{"formula": "gas-phase dissociative electron attachment e⁻ + SiMe(NEt2) → SiMe + NEt2⁻", "xc": "r2SCAN-D4//ωB97X-D3(BJ)", "remark": "not checked against measurements", "0 K thermochemical limit for the reaction [eV]": 3.12}
{"formula": "gas-phase dissociative electron attachment e⁻ + AlMe2(CF3) → AlMe2⁻ + CF3", "xc": "CCSD(T)//ωB97X-D3(BJ)", "remark": "not checked against measurements", "0 K thermochemical limit for the reaction [eV]": 2.61}
{"formula": "gas-phase dissociative electron attachment e⁻ + Co(acac) → Co⁻ + acac", "case": "acac: acetylacetonato", "xc": "B2GP-PLYP-D3(BJ)//ωB97X-D3(BJ)", "remark": "not checked against measurements; spin-contaminated; an electronic state is unsure", "0 K thermochemical limit for the reaction [eV]": 2.40}
{"formula": "gas-phase electron-impact dissociative ionization Ru(CO)₄(PH₃) + e⁻ → PH₃⁺ + Ru(CO)₄ + 2e⁻", "xc": "r2SCAN-D4//ωB97X-D3(BJ)", "remark": "not checked against measurements", "0 K thermochemical limit for the reaction [eV]": 10.93}
{"formula": "the gas-phase dissociative electron attachment e⁻ + AlH2(NEtMe) → AlH2 + NEtMe⁻", "xc": "ωB97M-V//ωB97X-D3(BJ)", "remark": "not checked against measurements", "0 K thermochemical limit for the reaction [eV]": 3.51}
{"formula": "gas-phase ion-pair formation e⁻ + AlMe2Cl → AlMeCl⁺ + CH3⁻ + e⁻", "xc": "ωB97M-V//ωB97X-D3(BJ)", "remark": "not checked against measurements", "0 K thermochemical limit for the reaction [eV]": 10.40}
{"formula": "gas-phase dissociative electron attachment e⁻ + HfMeF3 → HfMeF2 + F⁻", "xc": "PBE0-D3(BJ)//ωB97X-D3(BJ)", "remark": "not checked against measurements", "0 K thermochemical limit for the reaction [eV]": 3.73}
{"formula": "C₂F₂⁻ + H fragmentation pathway of electron attachment to an isolated CHF=CF molecule", "case": "parent molecule: 1,2-difluorovinyl radical", "xc": "CCSD(T)//ωB97X-D3(BJ)", "remark": "not checked against measurements", "0 K thermochemical limit for the reaction [eV]": 2.08}
{"formula": "dissociative electron attachment to gas-phase BiBr₃ yielding Br⁻ and BiBr₂", "xc": "CCSD(T)//ωB97X-D3(BJ)", "remark": "not checked against measurements", "0 K thermochemical limit for the reaction [eV]": -0.78}
{"formula": "dissociative attachment process e + SnBrI₂ → Br + SnI₂⁻ in the gas phase", "xc": "B2GP-PLYP-D3(BJ)//ωB97X-D3(BJ)", "remark": "not checked against measurements", "0 K thermochemical limit for the reaction [eV]": -0.29}
{"formula": "gas-phase dissociative electron attachment e⁻ + ZrEtCl → ZrCl⁻ + C2H5", "xc": "ωB97M-V//ωB97X-D3(BJ)", "remark": "not checked against measurements; a ground state's spin is unsure", "0 K thermochemical limit for the reaction [eV]": 1.83}
{"formula": "dissociative electron attachment to gas-phase MoOFCl yielding F⁻ and MoOCl", "xc": "PBE0-D3(BJ)//ωB97X-D3(BJ)", "remark": "not checked against measurements", "0 K thermochemical limit for the reaction [eV]": 2.29}
{"formula": "gas-phase DEA channel CF₃CF₂CH₃ + e⁻ → CH₃CF₂ + CF₃⁻", "case": "parent molecule: 1,1,1,2,2-pentafluoropropane", "xc": "B2GP-PLYP-D3(BJ)//ωB97X-D3(BJ)", "remark": "not checked against measurements", "0 K thermochemical limit for the reaction [eV]": 2.31}
{"formula": "gas-phase dissociative ionization e⁻ + MoCp(CO)(NO) → MoCp(NO)⁺ + CO + 2 e⁻", "xc": "PBE0-D3(BJ)//ωB97X-D3(BJ)", "remark": "not checked against measurements; the double hybrid and the other functionals disagree", "0 K thermochemical limit for the reaction [eV]": 8.58}
{"formula": "gas-phase dissociative ionization e⁻ + BBr3(NCMe) → BBr2(NCMe) + Br⁺ + 2 e⁻", "case": "NCMe: acetonitrile", "xc": "CCSD(T)//ωB97X-D3(BJ)", "remark": "not checked against measurements", "0 K thermochemical limit for the reaction [eV]": 14.68}
{"formula": "gas-phase ion-pair formation e⁻ + SiMe3(CH2tBu) → SiMe3⁻ + CH2tBu⁺ (rearranged) + e⁻", "xc": "B2GP-PLYP-D3(BJ)//ωB97X-D3(BJ)", "remark": "not checked against measurements", "0 K thermochemical limit for the reaction [eV]": 9.37}
{"formula": "gas-phase dissociative ionization e⁻ + InMe(NHtBu) → InMe + NHtBu⁺ (rearranged) + 2 e⁻", "xc": "r2SCAN-D4//ωB97X-D3(BJ)", "remark": "not checked against measurements", "0 K thermochemical limit for the reaction [eV]": 6.42}
{"formula": "gas-phase dissociative electron attachment e⁻ + Mg(vinyl)Cl → MgCl + C2H3⁻", "xc": "CCSD(T)//ωB97X-D3(BJ)", "remark": "not checked against measurements", "0 K thermochemical limit for the reaction [eV]": 2.41}
{"formula": "gas-phase dissociative ionization e⁻ + Ru(allyl)2(CO)2 → Ru(allyl)(CO)2 + allyl⁺ + 2 e⁻", "xc": "B2GP-PLYP-D3(BJ)//ωB97X-D3(BJ)", "remark": "not checked against measurements", "0 K thermochemical limit for the reaction [eV]": 10.66}
{"formula": "gas-phase dissociative electron attachment e⁻ + C6H5Cl → Ph + Cl⁻", "case": "parent molecule: chlorobenzene", "xc": "r2SCAN-D4//ωB97X-D3(BJ)", "remark": "not checked against measurements", "0 K thermochemical limit for the reaction [eV]": 0.45}
{"formula": "gas-phase ion-pair formation e⁻ + SiMe3(NCO) → SiMe3⁺ + NCO⁻ + e⁻", "xc": "ωB97M-V//ωB97X-D3(BJ)", "remark": "not checked against measurements", "0 K thermochemical limit for the reaction [eV]": 7.99}
{"formula": "the gas-phase dissociative ionization e⁻ + PtHMe3 → PtHMe2⁺ + CH3 + 2 e⁻", "xc": "B2GP-PLYP-D3(BJ)//ωB97X-D3(BJ)", "remark": "not checked against measurements", "0 K thermochemical limit for the reaction [eV]": 8.66}
{"formula": "the gas-phase dissociative electron attachment e⁻ + SiCl2Br2 → SiClBr2 + Cl⁻", "xc": "r2SCAN-D4//ωB97X-D3(BJ)", "remark": "not checked against measurements", "0 K thermochemical limit for the reaction [eV]": 0.84}
{"formula": "gas-phase dissociative ionization e⁻ + Mo(NtBu)(NH2)2 → Mo(NH2)2 + NtBu⁺ (rearranged) + 2 e⁻", "xc": "PBE0-D3(BJ)//ωB97X-D3(BJ)", "remark": "not checked against measurements; a ground state's spin is unsure", "0 K thermochemical limit for the reaction [eV]": 10.12}